Computed values

Q: What does EAM (force field) give for Ta₃WMo₂ (space group P4/mmm)?
A: The bulk modulus B is 225 GPa.

Task: estimate the PET-MAD-S 1.6 (machine-learned potential) result for V₄Pt (space group R3̄m).
Answer: bulk modulus B 191 GPa

Task: estimate the PET-OMAD-S (machine-learned potential) result for ZrVSb (space group I4/mmm).
Answer: bulk modulus B 132 GPa

Task: estimate the PET-OMat-S (machine-learned potential) result for FeIr₃Ga₂ (space group P4/mmm).
Answer: bulk modulus B 225 GPa

Task: estimate the PBEsol result for Ru₇Rh₂Pt₅ (space group P3m1).
Answer: bulk modulus B 309 GPa

Task: estimate the PET-MAD-S 1.6 (machine-learned potential) result for SrLaAu₃ (space group Cmcm).
Answer: bulk modulus B 57 GPa

Task: estimate the PBEsol result for Y8RuCu2 (space group C2/m).
Answer: bulk modulus B 60 GPa

Q: What does MACE-MPA-0 (machine-learned potential) give for IrRh₂In₄ (space group R3̄m)?
A: The bulk modulus B is 114 GPa.

Q: What does PET-OMat-S (machine-learned potential) give for TaV₅Nb (space group P1̄)?
A: The bulk modulus B is 164 GPa.

Q: What does MACE-MPA-0 (machine-learned potential) give for In₃GaAs₄ (space group Pm3̄m)?
A: The bulk modulus B is 66 GPa.

Task: estimate the MEAM (force field) result for Mn₃Fe₉CoNi₂ (space group Cm).
Answer: bulk modulus B 170 GPa

Task: estimate the PET-OMat-S (machine-learned potential) result for Mn₂Fe₃Co₆Ge (space group Immm).
Answer: bulk modulus B 174 GPa